- PtAl2 in Fm-3m, B migration by the interstitial mechanism, at rest B takes a site of Pt and pushes that atom out: r²SCAN + harmonic transition-state theory (remark: not checked against measurements; the lowest interstitial has a host atom off its site, which may take a high barrier to reach; in the undisturbed crystal it would dissolve less, bind to vacancies much more strongly and perhaps move faster; reaching this path from the most stable site may cost more) log10 of the diffusivity in m²/s (100 °C) -25.6, log10 of the diffusivity in m²/s (400 °C) -17.1, log10 of the diffusivity in m²/s (800 °C) -13.2, activation energy of diffusion (Arrhenius slope at 400 °C) 1.41 eV, log10 of the diffusion prefactor D0 in m²/s (400 °C) -6.5